{"formula": "wurtzite GaN", "sg": "P63mc", "case": "Mn on Ga's site next to Si on Ga's site, charge 0, spin 5/2, about Cs symmetry, nucleus: Ga with 4 N at 1.91 to 1.96 Å, 3.2 Å from the atom with the most spin, mean of 2 alike", "xc": "HSE06", "remark": "the isotropic part lacks core polarization", "isotropic ⁶⁹Ga hyperfine coupling a [MHz]": 7.96, "axial ⁶⁹Ga hyperfine coupling b (A∥ = a + 2b) [MHz]": 0.58}